Calculated properties

1. As1 Br6 K1 Li2 in R-3, no. 148, (11-20)-oriented surface, 13.4 Å film: LDA (remark: doubtful: it includes the strain energy of another functional's geometry) E_surf 0.24 J/m2
2. RhCu2 in P-3m1, (0001) surface, 12.5 Å film: OFR2 (remark: doubtful: it includes the strain energy of another functional's geometry) E_surf 1.83 J/m2
3. L12 zirconium trialuminide, (111)-oriented surface, 9.4 Å film: EAM (force field) E_surf 0.94 J/m2
4. Sc8FeCu2 intermetallic in C2/m, no. 12, (110)-oriented surface, 4.5 Å film: LDA (remark: doubtful: it includes the strain energy of another functional's geometry) E_surf 1.38 J/m2
5. B1 Bi1 S4 Sr1 in C2/m, no. 12, (110)-oriented surface, 11.2 Å film: r2SCAN+D3(BJ)-ATM+SOC (remark: doubtful: it includes the strain energy of another functional's geometry) E_surf 0.45 J/m2
6. BaSr2Ag6 in P6/mmm, (10-10) surface, 14.2 Å film: PET-OMat-S (machine-learned potential) E_surf 0.57 J/m2
7. Ti3Mo2Pt in P4/mmm, (110) surface, 6.7 Å film: PET-OMat-S (machine-learned potential) E_surf 2.00 J/m2
8. ordered ScSe0.8S0.2 in I4/m, no. 87, (100)-oriented surface, 8.5 Å film: r2SCAN+SOC E_surf 0.80 J/m2
9. NiBi4 intermetallic in P4/nbm, no. 125, (100)-oriented surface, 6.5 Å film: SG4 (remark: doubtful: it includes the strain energy of another functional's geometry) E_surf 0.54 J/m2
10. Cs2UI6 (cesium uranium iodide) in P-3m1, no. 164, (10-10)-oriented surface, 14.3 Å film: PBEsol (remark: doubtful: the cells may be in different spin or electronic states, so their differences needn't come from the stated change) E_surf 0.09 J/m2
11. CdSn2Te3 (cadmium tin telluride) in I4/mmm, no. 139, (100)-oriented surface, 4.4 Å film: PET-MAD-S 1.6 (machine-learned potential) E_surf 0.14 J/m2
12. CaNiSi3 in I4mm, (100) surface, 8.1 Å film: HSE06 (remark: doubtful: it includes the strain energy of another functional's geometry) E_surf 1.02 J/m2
13. Sc5Fe intermetallic in C2/m, no. 12, (110)-oriented surface, 12.2 Å film: r2SCAN E_surf 1.59 J/m2
14. V3Mo2 intermetallic in R-3m, no. 166, (11-20)-oriented surface, 8.5 Å film: PET-MAD-S 1.6 (machine-learned potential) E_surf 2.96 J/m2
15. Pb8Te (lead telluride) in I4/mmm, no. 139, (001)-oriented surface, 5.0 Å film: HSE06 (remark: doubtful: it includes the strain energy of another functional's geometry) E_surf 0.19 J/m2
16. ordered Mg0.25Cd0.5Zn0.25Se in P3m1, no. 156, (11-20)-oriented surface, 4.2 Å film: HISS (remark: doubtful: it includes the strain energy of another functional's geometry) E_surf 0.30 J/m2
17. SrZn2Al2 in I4/mmm, (100) surface, 4.2 Å film: r2SCAN E_surf 1.04 J/m2
18. Cs3K2AuAs2 (cesium potassium gold arsenide) in R-3m, no. 166, (11-20)-oriented surface, 8.9 Å film: N12 (remark: doubtful: it includes the strain energy of another functional's geometry) E_surf 0.26 J/m2
19. SrRuRhSi2 (strontium ruthenium rhodium silicide) in I-4m2, no. 119, (100)-oriented surface, 4.2 Å film: r2SCAN E_surf 1.76 J/m2
20. BaAu intermetallic in Pnma, no. 62, (100)-oriented surface, 12.4 Å film: PBEsol E_surf 0.62 J/m2
21. CoPt5 intermetallic in Cmmm, no. 65, (010)-oriented surface, 11.6 Å film: HSE03 (remark: doubtful: it includes the strain energy of another functional's geometry) E_surf 1.91 J/m2
22. FePd2Au intermetallic in P4/mmm, no. 123, (110)-oriented surface, 3.9 Å film: PET-OMat-S (machine-learned potential) E_surf 1.46 J/m2
23. Ag1 F1 Pb1 Se1 in P4/nmm, no. 129, (100)-oriented surface, 8.2 Å film: LDA (remark: doubtful: it includes the strain energy of another functional's geometry) E_surf 0.50 J/m2
24. Co5NiAl6 intermetallic in P2/m, no. 10, (100)-oriented surface, 18.0 Å film: HSE06 (remark: doubtful: it includes the strain energy of another functional's geometry) E_surf 2.27 J/m2
25. CdHg2Zn2Se5 in I-4m2, (100) surface, 6.3 Å film: PBEsol E_surf 0.33 J/m2
26. Zr5NbC5 (zirconium niobium carbide) in C2/m, no. 12, (100)-oriented surface, 9.8 Å film: r2SCAN E_surf 3.61 J/m2
27. RuRh2Co intermetallic in P4/mmm, no. 123, (110)-oriented surface, 3.7 Å film: PBEsol+SOC E_surf 2.85 J/m2
28. MnFeB3 (manganese iron boride) in Cmcm, no. 63, (001)-oriented surface, 5.9 Å film: PBEsol E_surf 3.04 J/m2
29. GaAlS3 (gallium aluminum sulfide) in Pnma, no. 62, (010)-oriented surface, 7.1 Å film: r2SCAN E_surf 0.46 J/m2
30. NbGaF6 (niobium gallium fluoride) in Fm-3m, no. 225, (001)-oriented surface, 4.5 Å film: PBEsol E_surf 0.07 J/m2
31. O4 Sc4 Se4 Ti1 in C2/m, no. 12, (100)-oriented surface, 13.1 Å film: PBEsol E_surf 0.85 J/m2
32. BaPdO3 (barium palladium oxide) in P6_3mc, no. 186, (11-20)-oriented surface, 11.3 Å film: LDA (remark: doubtful: it includes the strain energy of another functional's geometry) E_surf 0.70 J/m2